Simulation summary

formula & symmetry & system & method & E$_{vac}$ − E$_{VBM}$ [eV] \\
\hline
Ta$_2$O$_5$(010) slab & Cmmm & 19.7 Å film & RPBE & 5.32 \\
CdCl2-type CdBr$_2$ & - & two-dimensional (2D) nanosheet, 1 layer & HSE & 8.04 \\